Simulation summary

Task: estimate the Boltzmann equation in r2SCAN+U result for Sc2Cu2Ba4O9 [Fmmm, No. 69] (remark: without scattering by spins).
Answer: κ_L,max/κ_L,min (r2SCAN+U, 300 K) 1.2, lowest directional κ_L at room temperature (r²SCAN+U) 2.84 W/(m·K) and directionally averaged κ_L at room temperature (BTE, r2SCAN+U) 3.24 W/(m·K)

Q: What does TASK give for YCu3S3 [R-3]?
A: The computed E_g,dir^TASK − E_g,fund^TASK is 0.41 eV.

Task: estimate the HSE06+D3 result for AlS [R-3m, No. 166].
Answer: magnetic moment per atom 0.00 Bohr magnetons per atom

Task: estimate the r2SCAN+rVV10 result for WSb2O8 [Pc, No. 7].
Answer: shear modulus 82 GPa and Young modulus 200 GPa

Q: What does r2SCAN+D4 give for SbBrF2 [Cmc21]?
A: The theoretical density is 4.33 g/cc and the energy above the lowest-energy combination of other phases is 30 meV per atom.

Q: What does r²SCAN give for BeGeN2 [P-42c, No. 112]?
A: The ΔH_f is -0.76 eV atom⁻¹.

Task: estimate the r2SCAN+rVV10 result for a (20-5)-oriented SiP4SeCl2 surface [P21/c, No. 14] (remark: may be polar).
Answer: surface energy γ 0.25 J/m^2

Task: estimate the r²SCAN result for Zr15Mg4O34 [P-1, No. 2] (temperature: 300).
Answer: phonon thermal conductivity κ_ph in the direction where it is highest, from the Boltzmann equation with r2SCAN at room temperature 1.97 W/(m·K), lattice contribution to the thermal conductivity at room temperature (directional average, single isotope per element, r2SCAN + BTE) 1.82 W/(m·K), four-phonon contribution to the total scattering rate of heat-carrying phonons at room temperature (BTE, r2SCAN) 15.0 %, Λ at κ_cum/κ_L = 0.5 (r2SCAN phonon BTE, 300 K) 8.7 nm, phononic thermal conductivity κ_ph parallel to the crystallographic a axis at room temperature from the BTE at the r2SCAN level 1.71 W/(m·K) and b-axis κ_l at room temperature obtained by solving the BTE with the r²SCAN functional 1.91 W/(m·K)

Task: estimate the r²SCAN result for a (210)-oriented OsMo6Ge surface [Pm-3, No. 200].
Answer: work function Φ 4.52 eV

Task: estimate the Boltzmann equation in the hybrid HSE06 result for Mg2CdO3 [P-3m1] (temperature: 300).
Answer: average lattice thermal conductivity at room temperature from the Boltzmann transport equation (HSE06) 9.59 W/(m·K), lattice thermal conductivity along the least conductive direction at room temperature (BTE, HSE06) 7.20 W/(m·K), κ_L anisotropy (max/min) at room temperature from the HSE06 phonon BTE 1.50, average fractional linewidth Γ/ω at room temperature from the HSE06 phonon BTE 2.05 % and off-diagonal share of the lattice thermal conductivity at room temperature in an HSE06 BTE calculation 4.30 %

Q: What does r²SCAN give for the (301) surface of CsBa2GeO4F [I4/mcm]?
A: The surface energy γ is 0.65 J/m^2.

Task: estimate the r²SCAN result for Ga3Mg7 [P63mc, No. 186].
Answer: ΔH_f -0.08 eV atom⁻¹

Q: What does r2SCAN+rVV10 give for Sn2InAuZn2Te8 [P-4, No. 81]?
A: The magnetic moment per atom is 0.00 Bohr magnetons per atom.

Q: What does HSE06 give for NaBO2 [R-3c, No. 167]?
A: The computed energy gap is 4.86 eV.

Task: estimate the an independent-particle absorption spectrum (r2SCAN+rVV10, shifted to HSE06's gap) result for Sn3Ga8Te17 [Pm, No. 6].
Answer: zero-frequency birefringence at the independent-particle level 0.535, variation of the optical absorption onset with polarisation 0.36 eV, index of refraction n(λ → ∞) at the independent-particle level 3.60, electronic contribution to the relative permittivity at the independent-particle level 12.94, theoretical maximum solar cell efficiency for a film 50 nm thick 9.6 % and computed absorption onset offset E_onset − E_g 0.38 eV

Task: estimate the r²SCAN result for a (0001)-oriented Al3BS6 surface [P63, No. 173] (remark: may be polar).
Answer: surface energy γ 0.83 J/m^2